{"compound": "C2HCl5", "space_group": "Pnma, No. 62", "system": "+1.6% [001] uniaxial strain", "method": "r2SCAN+D4", "electron effective mass m* [m0]": 1.75}